crystal, space group, theory, hole mass (harmonic mean over directions) [m_e], energy of mixing from Pb4CdSe3Te2 and Pb4CdS3Te2 in the R-3m structure [meV/atom]
monoclinic CdPb₄SeS₂Te₂, "C2/m, no. 12", r2SCAN, 0.273, 0.336